CoPt7 in I4/mmm by PET-OMat-S (machine-learned potential) => elastic constant C44 84.11 GPa, ν_H 0.364, polycrystalline longitudinal elastic wave velocity v_l 3.984 km s⁻¹, polycrystalline shear wave velocity 1.844 km s⁻¹, Debye temperature (elastic) 250.0 K
ScHf2Cr9 in #166 by MACE-MPA-0 (machine-learned potential) => elastic constant C44 64.42 GPa, ν_H 0.337, polycrystalline longitudinal elastic wave velocity v_l 5.907 km s⁻¹, polycrystalline shear wave velocity 2.928 km s⁻¹, Debye temperature (elastic) 401.7 K
Zn2PbTe4 in #121 by PET-OMAD-S (machine-learned potential) => elastic constant C44 20.43 GPa, ν_H 0.306, polycrystalline longitudinal elastic wave velocity v_l 2.881 km s⁻¹, polycrystalline shear wave velocity 1.524 km s⁻¹, Debye temperature (elastic) 161.8 K
Pd6HfGe4 in #187 by PET-OMat-S (machine-learned potential) => elastic constant C44 52.71 GPa, ν_H 0.400, polycrystalline longitudinal elastic wave velocity v_l 4.298 km s⁻¹, polycrystalline shear wave velocity 1.757 km s⁻¹, Debye temperature (elastic) 233.6 K
Pb2Mg2SnSe5 in #160 by PET-MAD-S 1.6 (machine-learned potential) => elastic constant C44 36.86 GPa, ν_H 0.276, polycrystalline longitudinal elastic wave velocity v_l 3.809 km s⁻¹, polycrystalline shear wave velocity 2.118 km s⁻¹, Debye temperature (elastic) 238.8 K
TiZnIn in P63/mmc by MACE-MPA-0 (machine-learned potential) => elastic constant C44 59.74 GPa, ν_H 0.260, polycrystalline longitudinal elastic wave velocity v_l 4.396 km s⁻¹, polycrystalline shear wave velocity 2.503 km s⁻¹, Debye temperature (elastic) 318.6 K
CaScSn6 in #123 by PET-OMat-S (machine-learned potential) => elastic constant C44 17.66 GPa, ν_H 0.359, polycrystalline longitudinal elastic wave velocity v_l 3.273 km s⁻¹, polycrystalline shear wave velocity 1.537 km s⁻¹, Debye temperature (elastic) 173.8 K
TiMnIr6 in P-6m2 by SevenNet-0 (machine-learned potential) => elastic constant C44 49.92 GPa, ν_H 0.397, polycrystalline longitudinal elastic wave velocity v_l 4.308 km s⁻¹, polycrystalline shear wave velocity 1.779 km s⁻¹, Debye temperature (elastic) 247.1 K
ZrPt5Ag2 in #139 by EAM (force field) => elastic constant C44 41.38 GPa, ν_H 0.415, polycrystalline longitudinal elastic wave velocity v_l 3.459 km s⁻¹, polycrystalline shear wave velocity 1.321 km s⁻¹, Debye temperature (elastic) 176.0 K
YAg2Si2 in #139 by PET-OMAD-S (machine-learned potential) => elastic constant C44 53.10 GPa, ν_H 0.302, polycrystalline longitudinal elastic wave velocity v_l 5.023 km s⁻¹, polycrystalline shear wave velocity 2.673 km s⁻¹, Debye temperature (elastic) 340.3 K
TiTcNiAl in F-43m, on the lattice of TiTcPtAl by GGA-PBEsol => elastic constant C44 79.18 GPa, maximum local spin moment 0.000 μ_B, ν_H 0.264, polycrystalline longitudinal elastic wave velocity v_l 6.105 km s⁻¹, polycrystalline shear wave velocity 3.456 km s⁻¹, Debye temperature (elastic) 472.8 K
MgZrPdCd in #216 by r²SCAN => elastic constant C44 53.61 GPa, ν_H 0.351, polycrystalline longitudinal elastic wave velocity v_l 4.552 km s⁻¹, polycrystalline shear wave velocity 2.181 km s⁻¹, Debye temperature (elastic) 274.5 K